First-principles data

Task: estimate the HSE06 result for a Zr interstitial (Zr_i) in elemental silicon (charge +2, spin 1, about C3v symmetry, nucleus: Si with 4 Si at 2.32 to 2.46 Å and 1 Zr at 2.57 Å, 2.57 Å from the atom with the most spin).
Answer: spin-up minus spin-down electron count in the atom's Voronoi cell 0.079 electrons, s contribution to the site's PAW-sphere spin magnetisation -0.001 electrons, local p-channel spin population (PAW-sphere projection) 0.012 electrons and atomic d spin population ρd (PAW sphere) 0.006 electrons

Q: What does r²SCAN+rVV10 give for the initially bare bixbyite In2O3(111) surface after replacement of 6.8 O/nm² with Br (2 Br per O replaced) (1.78 nm² supercell) (remark: a rebuilt layer, which a real surface needn't reach)?
A: The valence band maximum of the slab's upper half relative to vacuum is -7.31 eV and the conduction band minimum of the slab's upper half relative to vacuum is -5.03 eV.

Task: estimate the r²SCAN+rVV10 on rescaled rev-vdW-DF2 geometries result for a single S-for-Ta substitution 4.0 Å under the terminating Al plane of Al3Ta(110) (S displaced from the lattice site after relaxation) (remark: the same calculation in rev-vdW-DF2 missed its lab check on pure metals).
Answer: ΔE for host + H2S(g) → host with S replacing one Ta + H2(g) + Ta(s) 1.87 eV

Q: What does r2SCAN give for an additional O atom in a-W2N (single cell, lowest-energy site, W neighbors at 2.05, 2.10, 2.11 and 2.17 Å) (remark: a learned potential made the glass)?
A: The vibrational frequency ν_min of O (lowest of 3 modes, fixed host) is 386 cm-1, the frequency of the second-lowest of the three oxygen vibrational modes with the host held fixed is 466 cm-1 and the O vibrational frequency (frozen host, highest of three modes) is 569 cm-1.

Q: What does ωB97X-D3(BJ) give for gaseous RhCp(CO)(SMe2)⁺ (doublet, cation of: carbonyl(cyclopentadienyl)(dimethyl sulfide)rhodium)?
A: The Hirshfeld atomic charge of Rh is 0.32 e, the Hirshfeld charge of the cyclopentadienyl ligand is 0.24 e, the Hirshfeld (stockholder) charge of bound CO is 0.07 e, the Hirshfeld charge on the dimethyl sulfide ligand is 0.38 e, the Hirshfeld spin on Rh is 0.60 and the integrated spin density on the cyclopentadienyl moiety (Hirshfeld partitioning) is 0.29.

Q: What does HSE06 ΔSCF on r²SCAN+rVV10 geometries give for a surface Ti atom (bonded to 5 O, and to Cl of the adsorbate; 0.7 Å below the adsorbate-free surface's top heavy atom; one of 3 alike) beside the adsorbed product of the step MoO2Cl* → MoO2* + Cl* (earlier: MoO2Cl2 dissociates at its bond to Cl) on bare TiO2 anatase (101) surface (coverage 0.86 × 10¹⁴ cm⁻²) (remark: its lab check passed, but had no case like this; its calibration, in a metal, may not carry over; the product may have lower forms; less sure for a transition metal in a compound)?
A: The titanium 2p3/2 ionisation energy referred to the adsorbate-free surface's vacuum level after calibration against a single measured line is 463.79 eV.

Q: What does PBEsol give for a N interstitial (N_i) in tetragonal copper dialuminide (I4/mcm, #140) (remark: not checked against measurements)?
A: The formation energy above that of the most favorable N site, at the Cu-rich extreme where the formation energy of a native defect falls to zero is 0.00 eV, the formation energy above that of the most favorable N site, at the Al-rich extreme where the formation energy of a native defect falls to zero is 0.00 eV and the defect formation energy relative to the lowest-energy N site, with chemical potentials halfway between their extremes is 0.00 eV.

Q: What does r²SCAN with HSE06 band edges give for a Na interstitial (Na_i) in cubic carbon (Fd-3m, #227) (using elemental reference phases for the atomic chemical potentials) (remark: a lower state may be missing; not checked against measurements)?
A: The defect formation energy at mid-gap is 17.33 eV and the defect charge state q (EF at midgap) is 1 e.

Task: estimate the r²SCAN+rVV10//rev-vdW-DF2 result for CH3NCCH2 on Si-terminated RhSi(011) in the MnP structure, indexed with b < a < c (remark: the same calculation in rev-vdW-DF2 missed its lab check on binding energies).
Answer: Gibbs free energy change on adsorption (harmonic) at 200 °C and 10 Pa -1.07 eV, Gibbs free energy change on adsorption (harmonic) at 300 °C and 10 Pa -0.77 eV and Gibbs free energy change on adsorption (harmonic) at 400 °C and 10 Pa -0.48 eV

Task: estimate the ωB97X-D3(BJ) result for gaseous SiH2(OEt)⁺ (singlet, cation of: ethoxodihydridosilicon).
Answer: zero-point energy correction 2.399 eV

Task: estimate the RPBE + dilute-defect thermodynamics result for orthorhombic Ni5Al3 (Cmmm, #65) (off-stoichiometric with 0.2 at% extra Al, axes chosen so that a < b) (remark: the same calculation in r2SCAN missed its lab check on diffusion in compounds; a lower path may exist; a lower form of the defect may exist).
Answer: Ea = E_f + Em for diffusion along [100] mediated by Ni antisite-vacancy pairs at 300 °C, effective value 4.30 eV

Q: What does LDA give for Ba-doped SrTiO3 perovskite (3 Ba replacing Sr per 4 f.u.) (lowest arrangement found, (110) film clamped to the lattice of SrRuO3, space group Pmm2, pseudocubic axes a ≤ b, single domain at 0 K and fixed strain) (remark: the same calculation in r2SCAN+rVV10 missed its lab check; for one orientation of the dopants; the cell is polar, so this may be a frozen ferroelectric's response; omits the quantum motion that keeps real SrTiO3 non-polar)?
A: The avg. static dielectric constant κ is 121, the zero-frequency dielectric constant for E ⊥ film plane is 89.5, the static dielectric constant ε0 in the a direction is 100, the static dielectric constant along b is 100 and the static permittivity parallel to the c axis is 163.

Q: What does PBEsol give for pseudomorphic Ir/Ta(110) (remark: the same calculation in r2SCAN+rVV10 missed its lab check on wetting)?
A: The wetting energy per atom for monolayer 1 (relative to unstrained bulk metal, negative if wetting is favorable) is -0.44 eV, the formation energy per atom of monolayer 2 relative to the unstrained bulk metal is 0.80 eV, the formation energy per atom of monolayer 3 relative to the unstrained bulk metal is 0.35 eV, the difference in surface energy between the 1 ML-covered and clean substrate, film atoms referenced to the bulk metal is -0.92 J/m2, the binding energy per atom of the first monolayer relative to free atoms (positive = bound) is 8.81 eV and the E_buried − E_overlayer per film atom, for the first monolayer under the top substrate layer is 0.02 eV.

Task: estimate the r²SCAN+rVV10 result for an antipolar o-HfO2 (211) film (Pbca, freestanding, 5 cation layers thick) (hkl for a 10.0 × 5.2 × 5.0 Å cell, ε_biax = -1.5%, bare) (remark: not checked against measurements).
Answer: surface energy γ (mean of both faces, relative to the equally strained crystal) 1.56 J/m2, total energy minus that of the strain-free bulk P21/c structure 468.5 meV per cation, energy of the bulk counterpart under the same strain above the strain-free bulk P21/c phase 45.7 meV per cation and absolute difference in E_vac between the top and bottom surfaces 0.00 eV

Task: estimate the r2SCAN result for an O atom (bonded to 2 In, 1 Ga and 1 Zn; 2.88 Å from the defect) at an O vacancy holding one H (charge +1; as H on metal; the missing O was bonded to 1 In, 1 Ga and 1 Zn; nearest metals Ga at 1.8 Å, In at 2.1 Å, Zn at 2.4 Å, In at 3.2 Å and Zn at 3.3 Å) in amorphous indium gallium zinc oxide with an atomic ratio of In:Ga:Zn = 4:2:3 (remark: such values missed their lab check; a learned potential made the glass).
Answer: ¹⁷O NMR quadrupolar coupling parameter C_Q 2.49 MHz and asymmetry ηQ of the quadrupole coupling tensor 0.22

Q: What does optB88-vdW//r²SCAN+rVV10 give for the reaction Ru(tmm)(CO)3 → Ru(tmm)(CO)2* + CO (Ru(tmm)(CO)3 = tricarbonyl(trimethylenemethane)ruthenium) at a full inhibitor layer of octylphosphonic acid (bound by OctPO3H2 + OH* → PC8H18O3* + H2O; 0.7 per nm²) on SiOCH model surface of methylated a-SiO2 (2.8 Si-CH3/nm², 1.4 OH/nm²) (surface cell area 1.45 nm²) (remark: not checked against measurements; a spectator ligand has slipped on or left its metal; from a constrained structure, not a true saddle; one patch of a glass that a learned potential made; the constraint may raise the top; the slab may have a lower form; the true top may be higher)?
A: The energy of the transition state with respect to the separated reactants is 1.43 eV, the ΔE‡ (from the adsorbed state) is 2.31 eV and the shift of the transition-state energy by the inhibitor, inhibited less uninhibited surface, each at its best site is 0.48 eV.